Within PBEsol, the (010) surface of WMoO4 in Cmmm (10.5 Å film) is found to have an average nearest-neighbor distance ⟨d_NN⟩ of 1.939 Å, a distance between the top and bottom atomic planes of the slab of 9.898 Å and a shortest interatomic distance d_min of 1.860 Å.

The (010) facet of ordered In0.75Ga0.25Te in #2 (7.0 Å thick film) was studied in PBEsol, where its average nearest-neighbor distance ⟨d_NN⟩ equals 2.939 Å, its distance between the top and bottom atomic planes of the slab equals 6.522 Å and its shortest interatomic distance d_min equals 2.862 Å.

Within PBE, the (10-10) facet of Ti2NbCN2 in #164 (7.9 Å thick film) is found to have an average nearest-neighbor distance ⟨d_NN⟩ of 2.027 Å, a distance between the top and bottom atomic planes of the slab of 6.916 Å and a shortest interatomic distance d_min of 1.926 Å.

Within PBEsol, the (100) facet of titania(B) in #12 (11.6 Å thick film) is found to have an average nearest-neighbor distance ⟨d_NN⟩ of 1.844 Å, a distance between the top and bottom atomic planes of the slab of 11.44 Å and a shortest interatomic distance d_min of 1.728 Å.

Within PBEsol, the (001) facet of beta-platinum diiodide (6.7 Å thick film) is found to have an average nearest-neighbor distance ⟨d_NN⟩ of 2.606 Å, a distance between the top and bottom atomic planes of the slab of 7.087 Å and a shortest interatomic distance d_min of 2.577 Å.

Within PBEsol, the (010) facet of ordered MnP0.5As0.5 in #26 (5.9 Å thick film) is found to have an average nearest-neighbor distance ⟨d_NN⟩ of 2.243 Å, a distance between the top and bottom atomic planes of the slab of 4.714 Å and a shortest interatomic distance d_min of 2.165 Å.

Within PBEsol, the (100) facet of TaW in #12 (16.0 Å thick film) is found to have an average nearest-neighbor distance ⟨d_NN⟩ of 2.705 Å, a distance between the top and bottom atomic planes of the slab of 14.32 Å and a shortest interatomic distance d_min of 2.601 Å.

The (110) facet of ordered PbSe0.5Te0.5 in #26 (15.9 Å thick film) was studied in PBEsol, where its average nearest-neighbor distance ⟨d_NN⟩ equals 2.977 Å, its distance between the top and bottom atomic planes of the slab equals 12.87 Å and its shortest interatomic distance d_min equals 2.879 Å.

Within PBEsol, the (0001) facet of InCu3O2 in #166 (9.7 Å thick film) is found to have an average nearest-neighbor distance ⟨d_NN⟩ of 1.916 Å, a distance between the top and bottom atomic planes of the slab of 7.917 Å and a shortest interatomic distance d_min of 1.815 Å.

The (001) surface of rock-salt GaN in Fm-3m (8.4 Å film) was studied in PBEsol, where its average nearest-neighbor distance ⟨d_NN⟩ equals 2.087 Å, its distance between the top and bottom atomic planes of the slab equals 6.351 Å and its shortest interatomic distance d_min equals 2.067 Å.

A freestanding sheet of Si7C was studied in PBE, where its average nearest-neighbor distance ⟨d_NN⟩ equals 2.022 Å, its z_max − z_min of the atomic positions equals 0.000 Å, its a-axis lattice constant equals 7.387 Å, its average distance from C to its 3 nearest neighbors equals 1.864 Å and its average distance from Si to its 3 nearest neighbors equals 2.180 Å.

Within PBE+D3(BJ), a freestanding sheet of ordered AlSe0.5S0.5 in #160 (number of layers: 4) is found to have an average nearest-neighbor distance ⟨d_NN⟩ of 2.382 Å, a z_max − z_min of the atomic positions of 28.77 Å and an average spacing between neighboring layers of 7.986 Å.

Within PBE, the (001) facet of C49 titanium disilicide in #63 (9.0 Å thick film) is found to have an average nearest-neighbor distance ⟨d_NN⟩ of 2.483 Å, a distance between the top and bottom atomic planes of the slab of 7.415 Å and a shortest interatomic distance d_min of 2.375 Å.

Within PBEsol, the (010) facet of ordered Ni2Ge0.5Si0.5 in #31 (10.0 Å thick film) is found to have an average nearest-neighbor distance ⟨d_NN⟩ of 2.305 Å, a distance between the top and bottom atomic planes of the slab of 9.351 Å and a shortest interatomic distance d_min of 2.150 Å.

Within PBEsol, a freestanding sheet of ordered FeS0.5Te0.125Se0.375 is found to have an average nearest-neighbor distance ⟨d_NN⟩ of 2.190 Å, a z_max − z_min of the atomic positions of 2.799 Å, an a-axis lattice constant of 7.229 Å, an average distance from Se to its 4 nearest neighbors of 2.291 Å and an average distance from Te to its 4 nearest neighbors of 2.456 Å.

Within PBEsol, a (111)-oriented slab of Ni3Fe (thickness ≈ 8 Å, Pt substituted for the outermost Ni) is found to have an average nearest-neighbor distance ⟨d_NN⟩ of 2.454 Å, a z_max − z_min of the atomic positions of 6.410 Å and a substituent–host nearest-neighbor distance in the film of 2.468 Å.

The (110) facet of BeZnO2 in #122 (4.6 Å thick film) was studied in PBE, where its average nearest-neighbor distance ⟨d_NN⟩ equals 1.652 Å, its distance between the top and bottom atomic planes of the slab equals 3.364 Å and its shortest interatomic distance d_min equals 1.538 Å.

A (110) film of CuAl (about 10 Å thick, with Sn for the outermost Al) was studied in PBE, where its average nearest-neighbor distance ⟨d_NN⟩ equals 2.592 Å, its z_max − z_min of the atomic positions equals 9.104 Å and its substituent–host nearest-neighbor distance in the film equals 2.739 Å.

The (110) facet of bcc tantalum metal (4.7 Å thick film) was studied in PBE, where its average nearest-neighbor distance ⟨d_NN⟩ equals 2.709 Å, its distance between the top and bottom atomic planes of the slab equals 2.140 Å and its shortest interatomic distance d_min equals 2.709 Å.

Within PBE, the (11-20) facet of ordered Hf0.5Zr0.5C in #166 (8.3 Å thick film) is found to have an average nearest-neighbor distance ⟨d_NN⟩ of 2.255 Å, a distance between the top and bottom atomic planes of the slab of 6.489 Å and a shortest interatomic distance d_min of 2.188 Å.

The (100) facet of MgSn in #59 (10.6 Å thick film) was studied in LDA, where its average nearest-neighbor distance ⟨d_NN⟩ equals 2.904 Å, its distance between the top and bottom atomic planes of the slab equals 8.781 Å and its shortest interatomic distance d_min equals 2.824 Å.

The (001) facet of FeCoSi4 in #12 (12.9 Å thick film) was studied in PBEsol (remark: doubtful), where its average nearest-neighbor distance ⟨d_NN⟩ equals 2.281 Å, its distance between the top and bottom atomic planes of the slab equals 11.87 Å and its shortest interatomic distance d_min equals 2.256 Å.

Within r²SCAN+D3(BJ), a freestanding sheet of antimony(III) sulfide in #166 (number of layers: 3) is found to have an average nearest-neighbor distance ⟨d_NN⟩ of 2.701 Å, a z_max − z_min of the atomic positions of 25.05 Å and an average spacing between neighboring layers of 9.289 Å.

Within rev-vdW-DF2, a freestanding sheet of ordered GeS0.5Se0.5 in #11 (thickness 1 layer) is found to have an average nearest-neighbor distance ⟨d_NN⟩ of 2.468 Å, a z_max − z_min of the atomic positions of 2.504 Å, an a-axis lattice constant of 3.829 Å and a lattice constant b of 4.292 Å.